With DD-r²SCAN, we obtain for a Vac(In)-Vac(O) pair in c-In2O3 (on the In site with 6 O neighbours at a mean 2.19 Å, net spin 1 μB at charge 0 and 0 μB at charge -1) (remark: one charge is never the lowest (negative U); the host also self-traps holes; from an extrapolated curve; such barriers missed their lab check, and real ones can be far lower) a classical h⁺ capture barrier (CCD curve crossing, q_initial = -1) of 0.20 eV. With r²SCAN+rVV10, we obtain for Ag on N's site in free-standing monolayer h-BN a stable charge state at midgap Fermi level of 0.00 e. Calculations on interstitial oxygen near the GeO2/Ge(001) heterointerface (1.2 Å into the Ge from interface 1, bonded to 2 Ge at charge 0, bonded to 2 Ge at charge -2) with HSE (remark: one site in one model; one charge is only metastable; its rebonding leaves an atom further out short of a bond; not converged with the cell's size; its depth differs with its charge; this method missed its lab check) yield a (0/-1) charge transition level above the Ge VBM of 1.60 eV, an E_c − E(0/-1), Ge of -0.93 eV, an E_t − E_v (0/-1), a-GeO2 of 5.15 eV, an E_c − E(0/-1), amorphous GeO2 of 0.04 eV, a (0/-2) charge transition level above the Ge VBM of 1.05 eV and an E_c − E(0/-2), Ge of -0.38 eV. With r²SCAN on HSE06 geometries, we obtain for B on Mg's site next to Sc on Mg's site in MgO in Fm-3m (charge +1, spin 1/2, about Cs symmetry, nucleus: O with 1 B at 1.53 Å and 5 Mg at 2.09 to 2.40 Å, 1.53 Å from the atom with the most spin, mean of 2 alike) (remark: in a test radical the isotropic part was over 25% off the all-electron value) a Fermi contact hyperfine coupling a_iso of ¹⁷O of -64.8 MHz and a ¹⁷O anisotropic HFCC A_aniso (A∥ = A_iso + 2A_aniso) of -6.02 MHz. With r²SCAN with a full core hole, we obtain for an O atom (neighbours Ga at 1.86 Å (which has 4 O), In at 2.19 Å (5 O), In at 2.33 Å (5 O), In at 2.36 Å (5 O)) in amorphous InGaZnO4 of low density (5.24 g/cm³) (defect-free, quenched sample 5, 1 eV broadening, energy scale calibrated to ZnO's measured peak) (remark: not checked against measurements; a learned potential made the glass) a peak absorption cross section at the oxygen K edge (1st peak out of 3) of 0.91 Mb, a peak absorption cross section at the oxygen K edge (2nd peak out of 3) of 0.89 Mb and an O K-edge NEXAFS cross section at the 3rd of 3 maxima of 0.88 Mb. Calculations on the reaction Ni(tmeda)(CH3)Cl* + H* → Ni(tmeda)Cl* + CH4* on Al-terminated NiAl(100) (tmeda: tetramethylethylenediamine) with harmonic transition-state theory on r²SCAN+rVV10//rev-vdW-DF2 (remark: the same calculation in rev-vdW-DF2 missed its lab check on barriers) yield a log10 of the reverse rate coefficient in s⁻¹ per surface site at 300 °C, for unit coverages of the reacting species of -4.7. With LAK on r²SCAN geometries, we obtain for an O atom (bonded to 1 Ga and 2 Zn; 2.80 Å from the defect) at interstitial H (charge -1; as a hydroxyl; nearest metals Zn at 2.6 Å, In at 2.8 Å, Ga at 2.8 Å, In at 2.8 Å and Zn at 2.9 Å) in amorphous In-Ga-Zn oxide (In:Ga:Zn = 3:1:2) (remark: such values missed their lab check; a learned potential made the glass; it may ionize in a larger cell; metals trap two of the electrons, and in HSE06 such forms are almost never as stable as charge +1) a ¹⁷O QCC (C_Q) of 4.20 MHz. Calculations on gaseous SiH3O (name: siloxy radical) with G0W0@ωB97X-D3(BJ)//ωB97X-D3(BJ) (remark: not checked against measurements) yield a vertical ionization energy from occupied level 7 (counted from the HOMO, degenerate levels as one) of 14.4 eV, a vertical ionization energy from occupied level 8 (counted from the HOMO, degenerate levels as one) of 14.6 eV, a vertical ionization energy from occupied level 9 (counted from the HOMO, degenerate levels as one) of 15.6 eV, a vertical ionization energy from occupied level 10 (counted from the HOMO, degenerate levels as one) of 18.5 eV, a vertical ionization energy from occupied level 11 (counted from the HOMO, degenerate levels as one) of 29.4 eV and a vertical ionization energy from occupied level 12 (counted from the HOMO, degenerate levels as one) of 31.3 eV.